Computed values

hybrid DFT (HSE06) gives an Al atom (bonded to 2 O at 1.79 to 1.94 Å and 2 N at 1.87 to 1.89 Å; 2.0 Å from the defect's centre; 0.8 Å into the Al0.25Ga0.75N from the interface at the Ga face (0001) of Al0.25Ga0.75N) at an N vacancy (charge +3; 1.5 Å into the Al0.25Ga0.75N from the interface at the Ga face (0001) of Al0.25Ga0.75N) in a stack of Al₂O₃ on (0001)-oriented Al₀.₂₅Ga₀.₇₅N (remark: one small model of the interface; the glass has partly ordered; includes a wider rearrangement of the stack; atoms move off their sites) an intrinsic-atomic-orbital (IAO) charge of Al (ground state) of 1.20 e.
hybrid DFT (HSE06) gives an Al atom (bonded to 4 N at 1.89 to 1.91 Å; 6.0 Å into the Al0.5Ga0.5N from the interface at the N face (000-1) of GaN) in a stack of coherent epitaxial film of Al₀.₅Ga₀.₅N on the (0001) surface of GaN (remark: one small model of the interface; the alloy is an ordered stand-in) an intrinsic-atomic-orbital (IAO) charge of Al (ground state) of 1.08 e.
HSE06 on HSE06+D3(BJ) geometries predicts that an Al atom (bonded to 6 O at 1.83 to 1.99 Å; 2.6 Å into the amorphous Al2O3 from the interface) in a stack of non-crystalline Al₂O₃ on (001)-oriented SnO (remark: one small model of the interface) has an intrinsic-atomic-orbital (IAO) charge of Al (ground state) of 1.28 e.
hybrid DFT (HSE06) predicts that an Al atom (bonded to 4 O at 1.77 to 1.81 Å; 5.6 Å into the amorphous Al2O3 from the interface) in a stack of non-crystalline Al₂O₃ on (11-20)-oriented ZnO (remark: one small model of the interface) has an intrinsic-atomic-orbital (IAO) charge of Al (ground state) of 1.35 e.
hybrid DFT (HSE06) gives an Al atom (bonded to 1 H at 1.62 Å, 3 O at 1.77 to 2.10 Å and 1 Si at 2.43 Å; bonded to the added H; 2.1 Å into the amorphous Al2O3 from the interface) at an O vacancy with added H (charge -1; 1.2 Å into the amorphous Al2O3 from the interface) in a stack of amorphous Al2O3 on amorphous SiO2 (remark: one small model of the interface; atoms move off their sites) an intrinsic-atomic-orbital (IAO) charge of Al (ground state) of 0.91 e.
hybrid DFT (HSE06) gives an Al atom (bonded to 5 O at 1.82 to 1.97 Å; 1.6 Å from the defect's centre; 0.1 Å into the amorphous HfO2 from the interface) at an O vacancy (charge +1; spin moment 1 μB; 1.7 Å into the amorphous HfO2 from the interface) in a stack of amorphous HfO2 on amorphous Al2O3 (remark: one small model of the interface; includes a wider rearrangement of the stack; the carrier is trapped on other atoms nearby) an intrinsic-atomic-orbital (IAO) charge of Al (ground state) of 1.27 e.
hybrid DFT (HSE06) predicts that an Al atom (bonded to 4 O at 1.69 to 1.99 Å; 3.2 Å from the defect's centre; 1.2 Å into the amorphous Al2O3 from the interface) at an O vacancy with added 2 H (charge +4; 0.3 Å into the amorphous In3GaZn2O8 from the interface) in a stack of bilayer of a-Al₂O₃ on top of a-In₃GaZn₂O₈ (remark: one small model of the interface; includes a wider rearrangement of the stack; the passivant doesn't stay bonded at the defect; a lower structure may be missing) has an intrinsic-atomic-orbital (IAO) charge of Al (ground state) of 1.35 e.
hybrid DFT (HSE06) gives an Al atom (bonded to 4 O at 1.71 to 1.85 Å; 2.7 Å from the defect's centre; 4.4 Å into the amorphous Al2O3 from the interface) at an O vacancy (charge +2; 5.2 Å into the amorphous Al2O3 from the interface) in a stack of bilayer of a-ZrO₂ on top of a-Al₂O₃ (remark: one small model of the interface; includes a wider rearrangement of the stack) an intrinsic-atomic-orbital (IAO) charge of Al (ground state) of 1.38 e.